| compound | space group | functional | result | observed |
|---|---|---|---|---|
| LiAcBi | #187 | r²SCAN+rVV10 | ρ 8.26 g/cm^3; energy relative to competing phases -46 meV atom⁻¹; cohesive energy E<sub>c</sub> 3.59 eV atom⁻¹; DOS at the Fermi level 0.17 per eV per atom | - |
| ScNiB<sub>2</sub> | #62 | r2SCAN | ρ 5.05 g/cm^3; energy relative to competing phases 34 meV atom⁻¹; cohesive energy E<sub>c</sub> 5.96 eV atom⁻¹; DOS at the Fermi level 0.35 per eV per atom | - |
| NaSn<sub>2</sub>As<sub>2</sub> | #166 | r²SCAN+rVV10 | ρ 5.35 g/cm^3; energy relative to competing phases -24 meV atom⁻¹; cohesive energy E<sub>c</sub> 3.16 eV atom⁻¹; DOS at the Fermi level 0.30 per eV per atom | - |
| LiTi<sub>2</sub>O<sub>4</sub> | #12 | r2SCAN | ρ 3.73 g/cm^3; energy relative to competing phases 46 meV atom⁻¹; cohesive energy E<sub>c</sub> 6.24 eV atom⁻¹ | - |
| LaIrPO | P4/nmm | r2SCAN | ρ 8.99 g/cm^3; energy relative to competing phases -56 meV atom⁻¹; DOS at the Fermi level 0.26 per eV per atom | - |
| Cd<sub>3</sub>Ru<sub>2</sub>O<sub>9</sub> | #2 | r2SCAN | ρ 6.06 g/cm^3; energy relative to competing phases 129 meV atom⁻¹; cohesive energy E<sub>c</sub> 3.96 eV atom⁻¹ | - |
| Li<sub>2</sub>In<sub>2</sub>SiS<sub>6</sub> | #9 | r2SCAN | ρ 3.13 g/cm^3; energy relative to competing phases -9 meV atom⁻¹; cohesive energy E<sub>c</sub> 3.80 eV atom⁻¹ | density 3.203 g/cm³ (monoclinic, calculated from X-ray cell) |
| Hf2MnCo5B2 | P4/mbm | r2SCAN | ρ 10.66 g/cm^3; energy relative to competing phases 0 meV atom⁻¹; cohesive energy E<sub>c</sub> 5.67 eV atom⁻¹; DOS at the Fermi level 0.27 per eV per atom | - |
| Ti<sub>2</sub>V<sub>3</sub>C<sub>4</sub> | #12 | r2SCAN | ρ 5.29 g/cm^3; energy relative to competing phases 7 meV atom⁻¹; cohesive energy E<sub>c</sub> 6.76 eV atom⁻¹ | - |
| MgNi<sub>2</sub>W<sub>3</sub>O<sub>12</sub> | #13 | r²SCAN+U | ρ 7.57 g/cm^3; energy relative to competing phases 0 meV atom⁻¹ | - |
| Th<sub>3</sub>IrSe<sub>2</sub> | #12 | r2SCAN | ρ 10.52 g/cm^3; energy relative to competing phases -14 meV atom⁻¹; cohesive energy E<sub>c</sub> 6.59 eV atom⁻¹; DOS at the Fermi level 0.46 per eV per atom | - |
| Sc<sub>2</sub>SiI<sub>2</sub> | #166 | r²SCAN+D4 | ρ 4.36 g/cm^3; energy relative to competing phases 18 meV atom⁻¹ | - |
| SrCeO3 | Pnma | PBEsol | ρ 5.86 g/cm^3; energy relative to competing phases 28 meV atom⁻¹ | density 5.81 g/cm³ (orthorhombic perovskite, 298 K, theoretical density from lattice parameters, X-ray diffraction) |
| PtTh<sub>3</sub>Te<sub>2</sub> | #12 | r²SCAN+rVV10 | ρ 10.34 g/cm^3; energy relative to competing phases -14 meV atom⁻¹; cohesive energy E<sub>c</sub> 6.33 eV atom⁻¹; DOS at the Fermi level 0.59 per eV per atom | - |
| Li<sub>2</sub>PdIn | #216 | r2SCAN | ρ 6.08 g/cm^3; energy relative to competing phases -35 meV atom⁻¹; cohesive energy E<sub>c</sub> 2.93 eV atom⁻¹; DOS at the Fermi level 0.35 per eV per atom | - |
| Sc<sub>2</sub>AsTe | #166 | r2SCAN | ρ 5.29 g/cm^3; energy relative to competing phases 38 meV atom⁻¹; cohesive energy E<sub>c</sub> 4.81 eV atom⁻¹; DOS at the Fermi level 0.47 per eV per atom | - |
| Ba3LaO4 | R-3m | r²SCAN+rVV10 | ρ 6.48 g/cm^3; energy relative to competing phases 25 meV atom⁻¹; cohesive energy E<sub>c</sub> 5.71 eV atom⁻¹; DOS at the Fermi level 0.23 per eV per atom | - |
| Ti2NbPd | P4/mmm | r2SCAN | ρ 7.47 g/cm^3; energy relative to competing phases 16 meV atom⁻¹; cohesive energy E<sub>c</sub> 5.30 eV atom⁻¹; DOS at the Fermi level 0.78 per eV per atom | - |
| ScSeS | #12 | r²SCAN+rVV10 | ρ 4.07 g/cm^3; energy relative to competing phases 116 meV atom⁻¹; cohesive energy E<sub>c</sub> 4.99 eV atom⁻¹ | - |
| tuite (Ca<sub>3</sub>(PO<sub>4</sub>)<sub>2</sub>) | - | r2SCAN | ρ 3.48 g/cm^3; energy relative to competing phases 15 meV atom⁻¹; cohesive energy E<sub>c</sub> 5.87 eV atom⁻¹ | density 3.452 g/cm³ (γ (tuite structure), synthetic, X-ray density, powder X-ray diffraction); Ca3(PO4)2 (phase not stated): cohesive energy 7278 kJ/mol (298 K, standard enthalpy of atomisation) |
| Pd<sub>4</sub>Au<sub>3</sub>Al | #139 | r2SCAN | ρ 13.81 g/cm^3; energy relative to competing phases 8 meV atom⁻¹; cohesive energy E<sub>c</sub> 4.15 eV atom⁻¹; DOS at the Fermi level 0.18 per eV per atom | - |
| PdAg<sub>2</sub> | #12 | r2SCAN | ρ 10.87 g/cm^3; energy relative to competing phases 6 meV atom⁻¹; cohesive energy E<sub>c</sub> 3.34 eV atom⁻¹; DOS at the Fermi level 0.29 per eV per atom | - |
| Sb<sub>4</sub>Cl<sub>13</sub>F<sub>7</sub> | #1 | r²SCAN+D4 | ρ 2.90 g/cm^3; energy relative to competing phases 7 meV atom⁻¹ | - |
| WGaSr₃O₇ | No. 107 | r²SCAN+U | ρ 6.49 g/cm^3; energy relative to competing phases 47 meV atom⁻¹ | - |
| Ca<sub>3</sub>UN<sub>4</sub> | #139 | r2SCAN | ρ 5.84 g/cm^3; energy relative to competing phases 12 meV atom⁻¹; cohesive energy E<sub>c</sub> 5.36 eV atom⁻¹ | - |
| La<sub>3</sub>AsS<sub>6</sub> | #36 | r²SCAN+rVV10 | ρ 4.20 g/cm^3; energy relative to competing phases 69 meV atom⁻¹; cohesive energy E<sub>c</sub> 5.31 eV atom⁻¹ | - |
| LaLuO3 | Pnma | r2SCAN | ρ 8.16 g/cm^3; energy relative to competing phases -10 meV atom⁻¹; cohesive energy E<sub>c</sub> 7.11 eV atom⁻¹ | - |
| In<sub>4</sub>Te<sub>2</sub>Se<sub>3</sub> | #12 | r²SCAN+rVV10 | ρ 6.50 g/cm^3; energy relative to competing phases 42 meV atom⁻¹; cohesive energy E<sub>c</sub> 3.16 eV atom⁻¹; DOS at the Fermi level 0.26 per eV per atom | - |
| PaCF | #12 | rev-vdW-DF2 | ρ 10.25 g/cm^3; energy relative to competing phases 12 meV atom⁻¹; DOS at the Fermi level 0.87 per eV per atom | - |
| Cu<sub>3</sub>NiO(PO<sub>4</sub>)<sub>2</sub> | #14 | r²SCAN+U | ρ 4.75 g/cm^3; energy relative to competing phases -1 meV atom⁻¹ | - |
| Nb<sub>2</sub>O<sub>2</sub>(Se<sub>2</sub>O<sub>5</sub>)(SeO<sub>3</sub>)<sub>2</sub> | #7 | r²SCAN+rVV10 | ρ 4.41 g/cm^3 | - |
| Ra<sub>4</sub>Ag<sub>2</sub>O<sub>7</sub> | #14 | r²SCAN+U | ρ 8.51 g/cm^3; energy relative to competing phases -17 meV atom⁻¹ | - |